rhombohedral perovskite LaAlO3 | DFT-LDA | lowest optical phonon at the zone centre (negative if imaginary) 28.43 cm⁻¹
CSi9 [I-4m2] | PET-OMAD-S (machine-learned potential) | lowest optical phonon at the zone centre (negative if imaginary) 100.7 cm⁻¹